Simulation summary

Compound & Space group & Case & Theory & Remark & Result \\
\hline
alpha-quartz SiO2 & P3221 & Ge on Si's site next to Zr on Si's site, charge -1, spin 1/2, about C1 symmetry, nucleus: Ge with 4 O at 1.80 to 1.95 Å, part of the defect and with the most spin & r2SCAN on HSE06 geometries & a lower, rearranged state exists & quadrupole coupling eQVzz/h of ⁷³Ge 39.3 MHz; net spin on the atom (in its Voronoi cell) 0.527 electrons \\
aqueous conversion of [V(C2H4O2)(OH)(H2O)4]²⁺ (octahedral, triplet, ligand bound by 1 carboxyl O, protonated at carboxyl O) to [V(C2H3O2)(H2O)5]²⁺ (capped trigonal prismatic, triplet, ligand bound by 2 carboxyl O) & - & balanced by liquid water; ligand, in any protonation state: acetate & LC-ωPBE-D3(BJ)/SMD//B3LYP-D4 with no outer waters & not checked against measurements & standard Gibbs energy change at 25 °C 11.4 kJ/mol \\
AlP (F-43m) at a substitutional Be doping level of 3.8×10²⁰ cm⁻³ (Al-site dopant fraction x = 1.56%) & - & periodic dopants in charge state q = 0, undoped lattice parameters from r2SCAN, w/o SOC & HSE06 on r2SCAN geometries & this method missed its lab check & optical effective mass (undoped host with as many holes in rigid bands) 0.603 m_e; unscreened plasma energy (undoped host with as many holes in rigid bands) 0.932 eV \\
freestanding nanosheet of polar Pmn2_1-phase HfO2 with (101) faces and 6 cation layers & - & Miller indices on a 3.4 × 5.1 × 3.8 Å lattice, 2 H2O per 26 Å² cell on each face, face names set by the polarization of the unrelaxed cut & r2SCAN+rVV10 & not checked against measurements; the film left that phase as it relaxed, and what it became depends on the search & mean bond length in cation layer 1 (counted from the polarization's positive face) 2.116 Å; mean bond length in cation layer 2 (counted from the polarization's positive face) 2.130 Å; mean bond length in cation layer 3 (counted from the polarization's positive face) 2.129 Å; mean bond length in cation layer 4 (counted from the polarization's positive face) 2.130 Å; mean bond length in cation layer 5 (counted from the polarization's positive face) 2.128 Å; mean bond length in cation layer 6 (counted from the polarization's positive face) 2.121 Å \\
T-phase (P4mm) BaTiO3 (001) layer between two grounded Pt (001) contacts & - & 17 cation planes, TiO2 termination, platinum (fcc) strained to fit the film, abrupt single-domain model, aluminum replacing every outermost cation at the top interface, polarization pointing to the top & LDA on r2SCAN+rVV10 geometries & not checked against measurements; carriers spilled into the film in r2SCAN+rVV10, so barriers and fields reflect a pinned band edge, not the interface; carriers spilled into the film in r2SCAN+rVV10, so barriers and fields reflect a pinned band edge, not the interface in the reference capacitor & shift of the top interface's electron barrier from the stoichiometric interface's 0.04 eV \\
ZnEt2 adsorbed on β-Si3N4(0001) with 6.0 Cl and 6.0 NH per nm² & - & coverage 0.67 per nm², reacted: split into ZnC2H5Cl (with Cl from the surface, unbound) and C2H5 (on Si), 1 Zn-C bond opened & rev-vdW-DF2//r2SCAN+rVV10 & not checked against measurements; other products may be lower & reactive adsorption energy from the gas (negative if exothermic) -1.06 eV \\
wet-etch reaction in which HF in water breaks the Si-Si bond of silicon modeled as a SiF3-SiH2OH cluster & - & 3 added explicit waters, c(etchant) = 1 mol/L, along the associative path & LC-ωPBE-D3(BJ)/SMD//B3LYP-D4 & this method missed its lab check; the change with temperature is unreliable & log10 of the Eyring rate per bond in s⁻¹ (80 °C, 1 mol/L of etchant) -4.3 \\
defect complex of C_O and H near the interface of amorphous SiO2 on amorphous InGaZnO4 & - & within non-crystalline InGaZnO4, 2.5 Å from interface no. 2 & HSE06 & one site in one model & net spin moment (charge state +4) 1 μB; largest Hirshfeld spin of one atom, on C (charge state +4) 0.24 μB \\
β-ZrF4(100) with one ZrF4 adunit & - & ligand transfer F* + SiCl3(CH3) → Cl* + SiFCl2(CH3), which hands Cl to the added Zr atom (originally bonded to 6 F), simulation cell with a 1.54 nm² cross-section parallel to the surface & RPBE//r2SCAN+rVV10 & r2SCAN+rVV10 missed its lab check on barriers & activation barrier (from the adsorbed state) 0.77 eV; transition-state energy (relative to the separated reactants) 1.05 eV; reverse barrier (from the adsorbed products) 0.82 eV; overall barrier (largest rise from any state to a later one, desorption included) 1.05 eV \\
N migration along the coincidence-lattice interface of Ir(111) with Si-terminated 3C-SiC(111) & - & 4:3 surface unit cells, twist angle 30°, in-plane strain in SiC of 1.9% and 1.9% & r2SCAN & this method missed its lab check; an idealized interface & activation energy including any defect formation (along [-101]) 1.91 eV; activation energy including any defect formation (along [1-21]) 1.91 eV; activation energy in the easiest direction minus the bulk's -0.35 eV; activation energy in the easiest direction minus the bulk's, plus the segregation energy -2.13 eV \\
a 6-atom Mn cluster on bare InP(110) & - & lowest form found, unreacted with the surface & HSE06+D3(BJ)//r2SCAN+rVV10 & the same calculation in r2SCAN+rVV10 missed its lab check; includes a change of depth between the clusters; a larger cell may hold a lower, longer shape; rests on an intact structure that is metastable against reacting with the surface; the program warned about an electronic state; the flat form isn't level & energy to split into adsorbed clusters of 4 and 2 atoms -0.18 eV \\
monoclinic ZrO2 & - & iridium-on-zirconium substitution, spin state with total moment 1 μB for defect charge -2 and 0 μB for defect charge -3 & r2SCAN & one charge is never the lowest (negative U); the host also self-traps holes; from an extrapolated curve; such barriers missed their lab check, and real ones can be far lower & classical capture barrier from the configuration-coordinate curves (hole capture at charge -3) 1.89 eV \\
gaseous Ga(NH2) & - & name: amidogallium & binary-encounter-Bethe (BEB) theory on G0W0 levels//ωB97X-D3(BJ) & this method missed its lab check & peak total electron-impact ionization cross section 6.43 Å² \\
amorphous ternary oxide containing gallium and zinc in a mole ratio of 2 to 1 & - & O atom (bonded to 3 Ga and 1 Zn; 2.77 Å from the defect) at an O vacancy (charge +2; the missing O was bonded to 3 Ga and 1 Zn; nearest metals Ga at 2.4 Å, Ga at 2.4 Å, Ga at 2.5 Å, Zn at 2.7 Å and Zn at 3.0 Å) & r2SCAN & such values missed their lab check; a learned potential made the glass; includes a lasting rearrangement of the glass & quadrupole coupling C_Q of ¹⁷O 3.77 MHz; field-gradient asymmetry η 0.48 \\
H-modified Mo(110) (7.2 H nm⁻² added to the bare surface) & - & recoil ejection of Mo from the surface, surface-normal outward recoil, Mo with 10 Mo-Mo / 2 Mo-H bonds to the surface, 1.11 Å below the topmost atom, lateral cell 0.84 nm², 0 K & r2SCAN molecular dynamics & this method missed its lab check on differences between elements' cohesive energies; it passes close to another atom & threshold recoil energy 7.92 eV; ratio of the threshold recoil energy to the frozen-atom removal energy 1.04 \\
adsorbed 1,5-COD layer on Ir(100) & - & 1.19 nm² cell, cod: 1,5-cyclooctadiene & optB88-vdW//rev-vdW-DF2 & not checked against measurements; lies above a mixture of thinner and denser layers in rev-vdW-DF2 & mean adsorption energy per adsorbate (negative if bound) (2.5 per nm²) -2.17 eV \\
amorphous ternary oxide containing gallium and zinc in a mole ratio of 1 to 2 & - & Ga atom (neighbours O at 1.84, 1.88 and 1.91 Å; H at 1.54 Å; nearest metal Zn at 2.79 Å; 1.54 Å from the defect) at an O vacancy holding one H (charge -1; as H on metal; the missing O was bonded to 3 Ga; nearest metals Ga at 1.5 Å, Ga at 1.9 Å, Ga at 2.0 Å, Zn at 2.5 Å and Zn at 3.4 Å) & r2SCAN & not checked against measurements; a learned potential made the glass; it may ionize in a larger cell; metals trap two of the electrons, and in HSE06 such forms are almost never as stable as charge +1; without the cell's charged background, about 0.2 eV higher per unit of positive charge; with the core hole its sign may differ & initial-state Ga 1s binding-energy shift (relative to its element's mean in the defect-free film) -0.32 eV; initial-state Ga 1s binding-energy shift (relative to the same atom without the defect) -0.67 eV \\
gas-phase dissociation VH(OEt)3⁻ → VH(OEt)2 + OEt⁻ & - & - & ωB97M-V//ωB97X-D3(BJ) & not checked against measurements & dissociation energy at 0 K 3.28 eV \\
clean Ta(110) single-crystal surface & - & ordered monolayer of the alkyne C14H26 (R-C≡CH → RCC* + ½ H2, R = dodecyl) & r2SCAN+rVV10 on rev-vdW-DF2 geometries & not checked against measurements; a small difference, which magnifies errors & reaction energy per added molecule (on going from 3.72 to 4.35 per nm², negative if favourable) -4.5 eV; reaction energy per added molecule (on going from 4.35 to 5.21 per nm², negative if favourable) -4.7 eV \\
interstitial oxygen in amorphous InGaZnO4 & - & at a site where it rests at charge 0 as a peroxide ion, with O bonded to Ga at 2.05 Å, and O bonded to In at 2.15 Å, In at 2.21 Å, In at 2.65 Å & DD-PBE0 & a learned potential made the glass; not checked against measurements, and a related check on crystals missed; a single hole may be bound too weakly; one site in one model; includes a lasting rearrangement of the glass & transition level below conduction band (-1/-2) 1.57 eV; transition level above valence band (-1/-2) 1.85 eV \\
non-crystalline In2O3 & - & O atom (bonded to 3 In; to 4 In without the defect; 3.64 Å from the defect) at an O vacancy with one H 2.5 Å away (charge -1; as H on metal; the missing O was bonded to 3 In; the metals nearest to the vacant site are In at 1.7 Å, In at 2.0 Å, In at 2.5 Å, In at 3.3 Å and In at 4.0 Å) & LAK on r2SCAN geometries & such values missed their lab check; a learned potential made the glass; it may ionize in a larger cell; metals trap two of the electrons, and in HSE06 such forms are almost never as stable as charge +1; the sign means little, as η is near 1 & quadrupole coupling C_Q of ¹⁷O 3.24 MHz \\
atomic I adsorbed on Si-terminated tetragonal MoSi2(112) precovered with 3.6 (Cp) per nm² & - & 1.65 nm² of surface per periodic cell & r2SCAN+rVV10//rev-vdW-DF2 & the same calculation in rev-vdW-DF2 missed its lab check on clean surfaces; the search may have missed a lower arrangement of the layer; the clean surface's cell may differ in width & change in adsorption energy from the clean surface (positive if weaker) 0.63 eV \\
polar orthorhombic HfO2 doped with 3.12% Sr (cation-site basis) with both compensating (1.56%) and uncompensated (3.12%) vacancies on the O sites & - & zero stress, single Hf31SrO61 SQS, homogeneous polarization switching via the tetragonal phase & r2SCAN+rVV10 & not checked against measurements & switching barrier 72.3 meV per formula unit; energy of the reversed state relative to the start, with the dopants left in place 42.3 meV per formula unit; spontaneous polarization (half the charge switched along c) 48.4 μC/cm² \\
polar orthorhombic (Pca21) HfO2 with Ca on 6.25% of the cation sites and compensating vacancies on 3.12% of the O sites & - & clamped to the polar phase's (111) plane at +2% biaxial strain, in its own lowest orientation, one quasi-random Hf30Ca2O62 cell & r2SCAN+rVV10 & - & mean Bader charge of Ca 1.59 e; mean Bader charge of Hf 2.73 e; mean Bader charge of O -1.37 e \\